polar orthorhombic (Pca21) ZrO2 with Ga on 6.25% of the cation sites and Nb on 6.25% of the cation sites, stress-free, one quasi-random Zr28Ga2Nb2O64 cell by r²SCAN+rVV10 → ECN of Ga 5.5, average length of bonds to Ga 2.015 Å, ECN of Zr 6.6, average length of bonds to Zr 2.139 Å, ECN of Nb 6.3, average length of bonds to Nb 2.033 Å
gas-phase reaction Ru(tmm)(CO)2 + Si(NH2)(OSiH3)3 → RuH(NHSi(OSiH3)3)(tmm)(CO)2, second reactant: a molecular model of an amino group on oxide; surface modeled: silicon oxynitride; tmm: trimethylenemethane by PW6B95-D3(BJ)//ωB97X-D3(BJ) (remark: not checked against measurements) → ΔH‡(298 K) relative to separated reactants on the triplet surface 208.3 kJ/mol
clean NiAl(110), Al atom (bonded to 3 N, and to Ni of the surface) of intact adsorbed Al(NMe2)3, coverage 1.08 per nm² by r²SCAN+rVV10 → d_min(Al–N) 1.81 Å, longest Al–N bond length 1.99 Å, distance from adsorbate Al to the bonded surface Ni atom 2.37 Å, vertical offset Δz from the highest non-H atom of the pre-adsorption surface 2.1 Å
clean ruthenium (0001) surface, reaction Hf(OtBu)4 → C16H35HfO4* + H* (by C-H scission; Hf(OtBu)4 = tetrakis(tert-butoxo)hafnium) at a full inhibitor layer of butanal (bound by butanal → C4H7O* + ½ H2; 3.8 per nm²), 1.57 nm² cell, gas at 10 Pa by transition-state theory on optB88-vdW//r²SCAN+rVV10 (remark: not checked against measurements; assumes that the H is carried off; the inhibitors move aside, over an unknown barrier; with estimated vibrations) → log10 of the net rate per site in s⁻¹ at 150 °C, ignoring competing reactions -9.1, log10 of the net rate per site in s⁻¹ at 250 °C, ignoring competing reactions -8.4, log10 of the net rate per site in s⁻¹ at 350 °C, ignoring competing reactions -8.0
bare Cu(111), reaction RuO4 → RuO3* + O* at a full inhibitor layer of (dimethylamino)dimethyl(octyl)silane (bound by SiMe2(nOct)(NMe2) → SiC12H28N* + ½ H2; 1.3 per nm²), less one molecule per cell,, 1.48 nm² cell by r²SCAN+rVV10 → Bader charge of the reacting Ru atom at the transition state 1.46 e, Bader charge of the reacting O atom at the transition state -1.03 e
gas-phase ligand-exchange reaction Si(CH3)4 + SiH2Cl2 → SiCl(CH3)3 + SiH2ClCH3 by ωB97X-D3(BJ) → length of the reacting Si–C bond in the first reactant 1.88 Å, BO_Mayer(Si–C) of the reacting bond in reactant 1 1.12, Hirshfeld charge of Si in the first reactant 0.39 e, r(Si-Cl) for the reacting bond of reactant 2 2.04 Å, MBO of the reacting Si–Cl bond in reactant 2 1.18, Hirshfeld partial charge on the Si atom of the second reactant 0.35 e
low-density amorphous structure of InGaZnO4 at 5.24 grams per cubic centimetre, In atom (bonded to 4 O; 3.17 Å from the defect) at interstitial H (charge -1; as H on metal; nearest metals In at 1.8 Å, Zn at 2.0 Å, Zn at 2.4 Å, Zn at 2.5 Å and In at 3.2 Å) by r2SCAN meta-GGA (remark: not checked against measurements; a learned potential made the glass; usually not the lowest form at this charge; without the cell's charged background, about 0.2 eV higher per unit of positive charge; with the core hole its sign may differ) → initial-state chemical shift of the In 1s binding energy from its mean in the defect-free film -0.11 eV, change in the atom's initial-state In 1s binding energy on introducing the defect -0.13 eV
the aqueous cleavage of the B-O bond of B(OH)F-OSi(OH)3 (a cluster model of borosilicate glass) by acid hydrolysis with H3O⁺, 3 further explicit waters, etchant at 1 mol/L, associative path by PBE0-D3(BJ)/SMD//B3LYP-D4 (remark: this method missed its lab check; probably too high, as the hydronium must stay beside the bond) → ΔG of the product complex vs. separated reactants (25 °C) 29.7 kJ/mol
GaF3(01-12) at its fivefold site, ligand transfer F* + SiCl2(CH3)2 → Cl* + SiFCl(CH3)2, which hands Cl to a top Ga atom (originally bonded to 5 F), 2.01 nm² cell by HSE06-D3(BJ)//r²SCAN+rVV10 (remark: r2SCAN+rVV10 missed its lab check on barriers) → activation energy from the adsorbed state 0.50 eV, relative energy of the transition state, with the separated reactants as zero -0.48 eV, transition-state energy relative to the adsorbed products 0.94 eV
anatase (TiO2), N-Y pair (NO–YTi), charge +1, C1 symmetry by PBEsol at r²SCAN's lattice → N–O bond length at the defect 1.342 Å
5-atom Mn cluster on the bare TiN(100) surface, unreacted with the surface by r²SCAN+rVV10 (remark: this method missed its lab check) → energy of the heaped or upright form less the flat-lying form -0.35 eV
gas-phase electron-impact dissociative ionization FeI2(CO) + e⁻ → I⁺ + FeI(CO) + 2e⁻ by B2GP-PLYP-D3(BJ)//ωB97X-D3(BJ) (remark: not checked against measurements; includes a large, rough spin-orbit shift) → thermodynamic energy threshold E_thr at 0 K 12.21 eV
gas-phase dissociation AlMe2(OSiH3) → AlMe(OSiH3) + CH3 by PBE0-D3(BJ)//ωB97X-D3(BJ) (remark: not checked against measurements) → bond dissociation energy D_0 3.38 eV
CH2C(C)O adsorbed on Pt(111) by rev-vdW-DF2 → minimum adsorbate–surface C–Pt distance 2.00 Å, longest intra-adsorbate C-C bond length 1.54 Å, intramolecular C–H bond length of the adsorbed species 1.10 Å, intramolecular C–O bond length of the adsorbed species 1.21 Å
molybdenite (MoS2) [P63/mmc], molybdenum–sulfur divacancy (VMo–VS), 2H polytype, at the measured lattice, charge 0 by r2SCAN meta-GGA → Bader charge of one S atom 0.1 Å from the defect center -0.58 e, mean QTAIM charge q(Mo) of 2 atoms 2.2 Å from the centre of the defect 1.24 e, mean QTAIM charge q(S) of 4 atoms 3.1 Å from the centre of the defect -0.55 e, mean QTAIM charge q(S) of 4 atoms 3.5 Å from the centre of the defect -0.63 e, mean QTAIM charge q(S) of 4 atoms 4.0 Å from the centre of the defect -0.62 e, Bader charge of one Mo atom 4.2 Å from the defect center 1.34 e
wurtzite-phase AlN(0001) capacitor with SrO-terminated SrMoO3(001) top and bottom electrodes shorted together, 8 cation planes thick, cubic perovskite SrMoO3 strained to fit the film, single domain by HSE06 band edges on the r²SCAN+rVV10 line-up (remark: this method missed its lab check; an electrode reconstructed; an interface reacted; sensitive to spin) → Φn (P pointing away from the interface) 4.20 eV, n-type SBH (polarization into the interface) 0.66 eV, hole injection barrier at the electrode from which the polarization points away 1.34 eV, hole injection barrier at the electrode to which the polarization points 4.89 eV